CaRh2Sn2 (space group I4/mmm) by r2SCAN meta-GGA → reflectance at a wavelength of 450 nm 43 %, reflectance at a wavelength of 550 nm 47 %, reflectance at a wavelength of 633 nm 48 %, reflectance at a wavelength of 650 nm 50 %
Ag2Pd4Sr (space group I4/mmm) by r2SCAN meta-GGA → reflectance at a wavelength of 450 nm 42 %, reflectance at a wavelength of 550 nm 46 %, reflectance at a wavelength of 633 nm 50 %, reflectance at a wavelength of 650 nm 50 %
PtTc3 (space group P63/mmc) by r2SCAN meta-GGA → reflectance at a wavelength of 450 nm 69 %, reflectance at a wavelength of 550 nm 63 %, reflectance at a wavelength of 633 nm 63 %, reflectance at a wavelength of 650 nm 62 %
Ga3Ni4SnSr2 (space group P-4m2) by r2SCAN meta-GGA → reflectance at a wavelength of 450 nm 48 %, reflectance at a wavelength of 550 nm 60 %, reflectance at a wavelength of 633 nm 64 %, reflectance at a wavelength of 650 nm 65 %
La4PS2Te (space group P2/m) by r²SCAN+rVV10 → reflectance at a wavelength of 450 nm 22 %, reflectance at a wavelength of 550 nm 15 %, reflectance at a wavelength of 633 nm 10 %, reflectance at a wavelength of 650 nm 13 %
Ge3MgNi4Sr2 (space group P-4m2) by r2SCAN meta-GGA → reflectance at a wavelength of 450 nm 44 %, reflectance at a wavelength of 550 nm 54 %, reflectance at a wavelength of 633 nm 62 %, reflectance at a wavelength of 650 nm 62 %
AlRhSc2 (space group P4/mmm) by r2SCAN meta-GGA → reflectance at a wavelength of 450 nm 46 %, reflectance at a wavelength of 550 nm 47 %, reflectance at a wavelength of 633 nm 52 %, reflectance at a wavelength of 650 nm 52 %
CaMg8Rh4 (space group I4/mmm) by r2SCAN meta-GGA → reflectance at a wavelength of 450 nm 46 %, reflectance at a wavelength of 550 nm 55 %, reflectance at a wavelength of 633 nm 57 %, reflectance at a wavelength of 650 nm 58 %
Y5Ni2Ge (space group I4/mcm) by r2SCAN meta-GGA → reflectance at a wavelength of 450 nm 47 %, reflectance at a wavelength of 550 nm 53 %, reflectance at a wavelength of 633 nm 55 %, reflectance at a wavelength of 650 nm 56 %
Ga4SnZn (space group P6/mmm) by r2SCAN meta-GGA → reflectance at a wavelength of 450 nm 89 %, reflectance at a wavelength of 550 nm 89 %, reflectance at a wavelength of 633 nm 91 %, reflectance at a wavelength of 650 nm 91 %
AgCu4 (space group Pmmn) by r2SCAN meta-GGA → reflectance at a wavelength of 450 nm 60 %, reflectance at a wavelength of 550 nm 68 %, reflectance at a wavelength of 633 nm 75 %, reflectance at a wavelength of 650 nm 78 %
CSe4Y5 (space group I4/m) by r2SCAN meta-GGA → reflectance at a wavelength of 450 nm 24 %, reflectance at a wavelength of 550 nm 13 %, reflectance at a wavelength of 633 nm 15 %, reflectance at a wavelength of 650 nm 18 %